Simulation summary

r2SCAN meta-GGA predicts that monoclinic Ho₃Pd₇Si₄ in No. 12 has a bulk modulus B0 of 142 GPa.
r2SCAN meta-GGA predicts that rhombohedral Mg₃Nb₄O₁₂F₂ in No. 166 has a bulk modulus B0 of 131 GPa.
r2SCAN meta-GGA predicts that orthorhombic Ta₅Ge in No. 65 has a bulk modulus B0 of 201 GPa.
r2SCAN+rVV10 gives RbGaGeAs4 in Pnma a bulk modulus B0 of 29 GPa.
r2SCAN meta-GGA gives triclinic BaBS₃ in No. 1 a bulk modulus B0 of 27 GPa.
r2SCAN+U gives triclinic Sr₄Mg₄ZnCo₃(PO₄)₈ in No. 1 a bulk modulus B0 of 82 GPa.
r2SCAN meta-GGA predicts that Ba4HfO6 in R-3c has a bulk modulus B0 of 84 GPa.
r2SCAN meta-GGA gives tetragonal Ti₅GeSi₂ in No. 140 a bulk modulus B0 of 138 GPa.
r2SCAN meta-GGA predicts that tetragonal Ba₃Sn₂ in No. 96 has a bulk modulus B0 of 28 GPa.
r2SCAN meta-GGA gives trigonal CaSiTeO₆ in No. 149 a bulk modulus B0 of 130 GPa.
r2SCAN+rVV10 gives orthorhombic Sc₄BiS₂ in No. 63 a bulk modulus B0 of 90 GPa.
r2SCAN meta-GGA predicts that orthorhombic Ag₇FeCr₈Zr₈S₃₂ in No. 42 has a bulk modulus B0 of 78 GPa.
r2SCAN meta-GGA gives orthorhombic HfNbB₄ in No. 71 a bulk modulus B0 of 275 GPa.
r2SCAN+D4 gives Sb2OSe2 in C2/m a bulk modulus B0 of 28 GPa.
r2SCAN meta-GGA predicts that cubic Al₃Si in No. 221 has a bulk modulus B0 of 89 GPa.
r2SCAN meta-GGA gives Ag2MgSiSeS3 in Cm a bulk modulus B0 of 60 GPa.